DFT results

Ta (space group Im-3m), (211) surface; r2SCAN; surface energy σ: 2.94 J/m^2 [experimental value: Ta (bcc, Im-3m): mean surface energy 2.8 J/m²]